Computed values

the second intermediate in the aqueous cleavage of the Si-O bond of Si(NH2)(OH)2-OSiH3 (a cluster model of silicon oxynitride) by HF2⁻ with NH4⁺ (3 further explicit waters, etchant at 1 mol/L, its parts already together, associative path; at this point: adduct) was studied in B3LYP-D4/C-PCM, where its Si-O distance (bond to the leaving group) equals 1.766 Å.
the AlH(CH3)2* + CuI* → AlH(CH3)2I* + Cu* reaction on η2-phase CuAl(001) (Al/Cu-terminated, b < c < a) was studied in r²SCAN+rVV10//rev-vdW-DF2 (remark: the same calculation in rev-vdW-DF2 missed its lab check), where its activation barrier from the separately adsorbed reactants equals 1.37 eV.
Vacancy-mediated Mo diffusion on the Ag sublattice in face-centered cubic silver (path: the lowest for long-range travel) was studied in RPBE (remark: a rival form or path lies close; the same calculation in PBEsol missed its lab check), where its migration volume (positive if pressure raises the barrier) equals 3.2 Å³, its slope of the migration barrier with tensile biaxial strain in the (111) plane (minimum over orientations) equals -31 meV/%, its slope of the migration barrier with tensile biaxial strain in the (111) plane (maximum over orientations) equals -3 meV/%, its slope of the migration barrier with tensile strain under uniaxial stress along [100] (minimum over orientations) equals -51 meV/% and its slope of the migration barrier with tensile strain under uniaxial stress along [100] (maximum over orientations) equals 22 meV/%.
A Zn atom (bonded to 5 O; 3.57 Å from the defect) at interstitial H (charge -1; as H on metal; nearest metals Zn at 1.6 Å, Ga at 1.9 Å, Ga at 2.7 Å, Zn at 2.7 Å and Zn at 3.6 Å) in amorphous In-Ga-Zn oxide (In:Ga:Zn = 1:3:2) was studied in HSE06 on r²SCAN geometries (remark: such values missed their lab check; a learned potential made the glass; usually not the lowest form at this charge), where its quadrupole coupling C_Q of ⁶⁷Zn equals -11.1 MHz.
A PKA on the Te sublattice of antimony telluride (Bi2Te3-type, 6 Sb nearest neighbours, 140 atoms, 0 K, lattice fixed at r2SCAN+rVV10, PKA launched about 3° off [10-10], 36° away from a bonded neighbour, passing 1.9 Å from the Sb atom lying 2.6 Å ahead, one run with an 10.9 eV PKA) was studied in r²SCAN molecular dynamics, where its potential energy over the perfect crystal's (at 82.1 fs) equals 5.70 eV, its potential energy over the perfect crystal's (at 118.16 fs) equals 6.68 eV, its potential energy over the perfect crystal's (at 178.16 fs) equals 8.26 eV, its potential energy over the perfect crystal's (at 260.66 fs) equals 7.35 eV, its potential energy over the perfect crystal's (at 395.59 fs) equals 4.65 eV and its potential energy over the perfect crystal's (at 590.59 fs) equals 5.99 eV.
Within optB88-vdW on rev-vdW-DF2 geometries, an ordered monolayer of the phosphonic acid C6H7O3P (R-PO(OH)2 → RPO3H* + ½ H2, R = phenyl) on (111) face of bare nickel (molecules packed at 3.85 per nm², 2 to a cell) (remark: not checked against measurements) is found to have a reaction energy per molecule (from the uncoated surface and the gas, negative if favourable) of -2.12 eV.
Si penetration into Ir(111) (areal density 1.7 Si nm⁻², inward hop from the lowest-energy on-surface site to the lowest-energy site between 2.15 and 4.3 Å deep) was studied in BEEF-vdW + harmonic transition-state theory on rescaled rev-vdW-DF2 geometries and vibrations (remark: not checked against measurements; the saddle leads to a state with a displaced host atom), where its log10 of the rate constant in s⁻¹ (200 °C) equals -33.2, its log10 of the rate constant in s⁻¹ (300 °C) equals -25.2 and its log10 of the rate constant in s⁻¹ (400 °C) equals -19.7.
Within harmonic transition-state theory on rev-vdW-DF2, the reaction H2* → 2 H* on Al/Rh-terminated RhAl(110) precovered with 6.9 Cl per nm² (1.01 nm² surface supercell) (remark: this method missed its lab check on clean surfaces' barriers) is found to have a log10 of the forward rate constant in s⁻¹ (200 °C) of 12.9, a log10 of the forward rate constant in s⁻¹ (300 °C) of 13.0, a log10 of the forward rate constant in s⁻¹ (400 °C) of 13.0 and a log10 of the backward rate constant in s⁻¹ (300 °C, per site at unit coverages) of 10.7.
An O atom (bonded to 3 Ga at 1.87 to 1.91 Å) in amorphous Ga-Zn oxide (Ga:Zn = 5:1) (defect-free, quenched sample 7) was studied in r²SCAN with semicore states (remark: such values missed their lab check; a learned potential made the glass), where its quadrupole coupling C_Q of ¹⁷O equals 5.93 MHz.
Within r²SCAN, an O atom (bonded to 3 In; 2.91 Å from the defect) at interstitial H (charge +1; as a hydroxyl; nearest metals In at 2.8 Å, Zn at 2.8 Å, In at 2.9 Å, Ga at 3.4 Å and In at 3.7 Å) in amorphous In-Ga-Zn-O (In:Ga:Zn = 10:1:1) (remark: such values missed their lab check; a learned potential made the glass; includes a lasting rearrangement of the glass) is found to have a quadrupole coupling C_Q of ¹⁷O of 5.57 MHz and a field-gradient asymmetry η of 0.53.
Within HSE06-D3(BJ)//r²SCAN+rVV10 with a ωB97M-V cluster correction, the etch step (*Si)GeH2(OH) + H(g) → *Si• + GeH3(OH)(g) (H• breaking the last Ge-Si back bond, from the Ge side) on Si(111) with a monolayer of H (one on each outermost Si atom) (1.15 nm² supercell) (remark: not checked against measurements) is found to have an adsorption energy before reaction (negative if bound) of 0.02 eV, a reaction energy (from the separated reactants to the separated products) of -0.73 eV, a reaction energy (from the separated reactants to the adsorbed products, before desorption) of -1.04 eV and a desorption energy of the gaseous product of 0.31 eV.
a ferroelectric Pca2_1 Hf0.5Zr0.5O2(001) film sandwiched between Ti-terminated TiN(111) electrodes under short-circuit conditions (8 cation planes thick, ordered alloy, rock-salt TiN strained to fit the film, single domain, polarization counted from cubic fluorite, with Sn in place of all the outermost cations at its top interface, polarized away from the top interface) was studied in RPBE on r²SCAN+rVV10 geometries (remark: the same calculation in HSE06 missed its lab check; an interface reacted; the film became distorted at an interface), where its electron barrier (interface that the polarization points away from) equals 2.39 eV, its electron barrier (interface that the polarization points toward) equals 0.56 eV, its hole barrier (interface that the polarization points away from) equals 1.74 eV and its hole barrier (interface that the polarization points toward) equals 3.58 eV.
Within PBEsol ΔSCF on r²SCAN+rVV10 geometries, a Sn atom (in C6H18SbSi2Sn; bonded to Sb, and to O of the surface) of the adsorbed product of the step O-SnCl* + Sb(SiMe3)3 → O-Sn(Sb(SiMe3)2)* + SiMe3Cl (earlier: SnCl2 binds at O-H and loses Cl as HCl) on α-cristobalite SiO2(101) surface with 4.9 single silanol groups per nm² (areal coverage of 0.61 per square nanometer) (remark: its lab check passed, but had no case like this; its calibration, in a metal, may not carry over; the product may have lower forms; less sure, as electrons probably drifted into a level that the hole pulls down) is found to have a core-level Sn 3d5/2 binding energy (from the vacuum level of the adsorbate-free surface, calibrated to one measured line) of 491.49 eV.
the reaction Al(CH3)F* → AlF* + CH3* on Al-terminated D0₂₃-ZrAl3(110) was studied in rev-vdW-DF2, where its Al-C distance in the transition state (breaking bond) equals 2.55 Å, its magnitude of the transition state's imaginary frequency (rigid slab) equals 63 cm-1, its net Bader charge on the adsorbate in the transition state equals -0.82 e and its zero-point correction to the forward barrier equals -0.01 eV.
Within r²SCAN+rVV10, a single Pt adatom on a bare wurtzite ZnO (10-10) slab (remark: the adatom is metastable, as it's lower once it enters or rearranges the surface) is found to have a distance to the nearest O atom (at its lowest site) of 1.94 Å, a height above the clean surface's outermost atom (at its lowest site) of 1.50 Å, a Bader charge (at its lowest site) of -0.06 e and a magnitude of its Hirshfeld spin moment (at its lowest site) of 0.00 μB.
the RuAl(110)/O-terminated α-quartz SiO2(0001) coincidence interface with Ni substituted on Ru sites (1 solute per 1.26 nm², 10:6 surface unit cell match, twist angle 0°, SiO2 strain 1.1% and -1%) was studied in GGA-PBEsol (remark: not checked against measurements; an idealized interface, with no sites tried inside the SiO2; the partner has distorted; the interface was relaxed in a higher electronic state), where its segregation energy from a substitutional site in bulk RuAl (negative if bound) (most stable site) equals -0.72 eV.